Compound & Space group & System & Theory & Remark & Result \\
\hline
hexagonal PdYbAs & P$\bar{6}$2m & - & DFT-r2SCAN & doubtful: two programs disagree under PBEsol & density of electronic states g(E) within roughly 0.2 eV on either side of the Fermi level 0.484 states/eV per atom \\
hexagonal RuTi$_{6}$TeSe & P$\bar{6}$ & cell parameters taken from Zr$_{6}$RuTeSe & r2SCAN-L & - & density of electronic states g(E) within roughly 0.2 eV on either side of the Fermi level 1.242 states/eV per atom \\
Sn3S2Te4 & P3m1 & +1.5% uniaxial strain along [11-20] & r2SCAN+D3(BJ) & - & density of electronic states g(E) within roughly 0.2 eV on either side of the Fermi level 0.202 states/eV per atom; uniaxial stress (tension positive) 0.875 GPa \\
rhombohedral WV$_{6}$ & R$\bar{3}$ & - & vdW-DF2 & - & density of electronic states g(E) within roughly 0.2 eV on either side of the Fermi level 1.538 states/eV per atom \\
cubic CuCo & Pm$\bar{3}$m & - & DFT-PBEsol & - & density of electronic states g(E) within roughly 0.2 eV on either side of the Fermi level 0.834 states/eV per atom; mean Fermi speed 3.231 10⁵ m/s; spin polarization near the Fermi level -69.61 %; single-crystal elastic constant C11 196.1 GPa; single-crystal elastic constant C12 200.7 GPa; single-crystal elastic constant C44 171.2 GPa \\
tetragonal AlHg$_{2}$Cu$_{5}$ & I4/mmm & - & vdW-DF3-opt2 & - & density of electronic states g(E) within roughly 0.2 eV on either side of the Fermi level 0.250 states/eV per atom \\
rhombohedral CrMn$_{2}$ZnO$_{6}$ & R3 & - & TM & - & density of electronic states g(E) within roughly 0.2 eV on either side of the Fermi level 0.235 states/eV per atom; spin polarization near the Fermi level 99.87 %; maximum atom-resolved spin moment 3.210 μ_B \\
monoclinic PdLa$_{4}$PS$_{2}$ & P2/m & - & DFT-PBEsol & - & density of electronic states g(E) within roughly 0.2 eV on either side of the Fermi level 0.556 states/eV per atom \\